First-principles data

[r2SCAN+rVV10] AgAlSiSe4 [I-4, No. 82], for T = 600 K: ω at 50% κph accumulation = 27 1/cm, ω at 90% κph accumulation = 106 1/cm
[r2SCAN] perovskite samarium scandate, for T = 300 K: ω at 50% κph accumulation = 58 1/cm, ω at 90% κph accumulation = 250 1/cm
[r2SCAN] La6FeGe2S14 [P3, No. 143], for T = 300 K: ω at 50% κph accumulation = 36 1/cm, ω at 90% κph accumulation = 76 1/cm
[r2SCAN] Zn2GeAs4 [Pnma, No. 62], for T = 600 K: ω at 50% κph accumulation = 36 1/cm, ω at 90% κph accumulation = 80 1/cm
[r2SCAN] SrMgO2 [Pnma, No. 62], for T = 300 K: ω at 50% κph accumulation = 83 1/cm, ω at 90% κph accumulation = 325 1/cm
[r2SCAN] Y2Ag2SeS3 [Cm, No. 8], for T = 300 K: ω at 50% κph accumulation = 34 1/cm, ω at 90% κph accumulation = 122 1/cm
[r2SCAN] AgHf2TeO8 [Cmmm, No. 65], for T = 600 K: ω at 50% κph accumulation = 76 1/cm, ω at 90% κph accumulation = 239 1/cm
[r2SCAN] CuZnW2O8 [P1], at 600 K: ω at 50% κph accumulation = 60 1/cm, ω at 90% κph accumulation = 344 1/cm
[r2SCAN] monoclinic MgB12C2, for T = 600 K: ω at 50% κph accumulation = 178 1/cm, ω at 90% κph accumulation = 536 1/cm
[r2SCAN] SrMg(SO4)2 [R-3], at 600 K: ω at 50% κph accumulation = 71 1/cm, ω at 90% κph accumulation = 317 1/cm
[r2SCAN] HoOCl [P4/nmm], at 600 K: ω at 50% κph accumulation = 93 1/cm, ω at 90% κph accumulation = 457 1/cm
[r2SCAN+U] Mg3Ni5O8 [R-3m, No. 166], for T = 600 K: ω at 50% κph accumulation = 92 1/cm, ω at 90% κph accumulation = 281 1/cm
[r2SCAN+rVV10] BaMgSe2 [Pnma, No. 62], for T = 300 K: ω at 50% κph accumulation = 45 1/cm, ω at 90% κph accumulation = 119 1/cm
[r2SCAN] CdZnSeS [P3m1, No. 156], for T = 300 K: ω at 50% κph accumulation = 40 1/cm, ω at 90% κph accumulation = 83 1/cm
[r2SCAN] Hf3Ni4Bi2Sb2 [I-42m], at 600 K: ω at 50% κph accumulation = 43 1/cm, ω at 90% κph accumulation = 102 1/cm
[r2SCAN] Cu2Ge2AsP3 [C2, No. 5], for T = 300 K: ω at 50% κph accumulation = 48 1/cm, ω at 90% κph accumulation = 105 1/cm
[r2SCAN] Cu2CdSiTeSe3 [Cm, No. 8], for T = 300 K: ω at 50% κph accumulation = 25 1/cm, ω at 90% κph accumulation = 56 1/cm
[r2SCAN] CASN (CaAlSiN3) [P2_1, No. 4], for T = 600 K: ω at 50% κph accumulation = 84 1/cm, ω at 90% κph accumulation = 363 1/cm
[r2SCAN] Na2LiIrO4 [P2/m], at 600 K: ω at 50% κph accumulation = 101 1/cm, ω at 90% κph accumulation = 479 1/cm
[r2SCAN] TiFeRuSn [F-43m, No. 216], for T = 600 K: ω at 50% κph accumulation = 94 1/cm, ω at 90% κph accumulation = 224 1/cm
[r2SCAN] cementite-type tricobalt carbide, for T = 300 K: ω at 50% κph accumulation = 85 1/cm, ω at 90% κph accumulation = 195 1/cm
[r2SCAN+rVV10] BaSrMnS3 [Pnma, No. 62], for T = 600 K: ω at 50% κph accumulation = 47 1/cm, ω at 90% κph accumulation = 117 1/cm
[r2SCAN] KMgP [P4/nmm, No. 129], for T = 600 K: ω at 50% κph accumulation = 70 1/cm, ω at 90% κph accumulation = 220 1/cm
[r2SCAN] NaBaZrF7 [Pnma, No. 62], for T = 300 K: ω at 50% κph accumulation = 52 1/cm, ω at 90% κph accumulation = 334 1/cm
[r2SCAN] BaSc2S4 [Pnma], at 600 K: ω at 50% κph accumulation = 53 1/cm, ω at 90% κph accumulation = 178 1/cm
[r2SCAN+rVV10] Cu2ZnGeTe3S [Cm, No. 8], for T = 300 K: ω at 50% κph accumulation = 35 1/cm, ω at 90% κph accumulation = 71 1/cm
[r2SCAN] Dy2O2(CN2) [P-3m1, No. 164], for T = 300 K: ω at 50% κph accumulation = 74 1/cm, ω at 90% κph accumulation = 165 1/cm
[r2SCAN] magnesium tantalate (MgTa2O6) [Pbcn, No. 60], for T = 300 K: ω at 50% κph accumulation = 58 1/cm, ω at 90% κph accumulation = 178 1/cm
[r2SCAN] Na2ZnO2 [P2_1/c, No. 14], for T = 300 K: ω at 50% κph accumulation = 58 1/cm, ω at 90% κph accumulation = 201 1/cm
[r2SCAN+rVV10] patrónite (vanadium tetrasulfide), for T = 600 K: ω at 50% κph accumulation = 60 1/cm, ω at 90% κph accumulation = 138 1/cm
[r2SCAN] silver(III) oxide (Ag2O3) [Fdd2, No. 43], for T = 300 K: ω at 50% κph accumulation = 68 1/cm, ω at 90% κph accumulation = 136 1/cm
[r2SCAN] Y2O3 [R-3c], at 300 K: ω at 50% κph accumulation = 69 1/cm, ω at 90% κph accumulation = 185 1/cm